BeZnSe₂, (010) slab, about 8 Å thick ({110} on the underlying cubic axes), with Te for the outermost Se / PBEsol / electron affinity 3.34 eV
Cs₂RbI₃ (100) surface in Immm, No. 71, 5.3 Å film / PBEsol / ionization potential 5.40 eV
CoPdGe₂Si₂ in R3m, No. 160, substitutional Sn impurity at the Si site (Sn(Si)) (4-fold site), 1 in 8 / optB86b-vdW (remark: doubtful: it includes the strain energy of another functional's geometry) / substitution energy 0.27 eV
Pb₂GeBr₆ in P3̄1m, No. 162, 2D sheet, 4 layers / r2SCAN+rVV10 / cleavage energy 0.16 J/m²
TiV2Se6, neutral Se vacancy (next to 2 Ti and 1 V) in a sheet, 27-atom cell, from the pure elements / r2SCAN / formation energy 1.26 eV
La₃Ni₇Cu₂ in C2/m, No. 12, substitutional Co impurity at the Ni site (Co(Ni)) (6-fold site), 1 in 21 / HISS / density of states within about 0.4 eV of the Fermi level 0.400 states/eV per atom
CdP2 in Pna21, Mn substituting for P (site 2 of 2), 1 in 16 / r2SCAN / lattice constant a 9.874 Å / lattice constant b 5.488 Å / lattice constant c 5.195 Å / mean distance from the doped site to its 2 nearest neighbours 2.253 Å / change in volume per atom 0.144 %
HfZrCu₂Sn₄ in P4mm, No. 99, neutral Zr antisite on the Cu site (Zr(Cu)), 32-atom cell / r2SCAN / density of states within about 0.4 eV of the Fermi level 0.395 states/eV per atom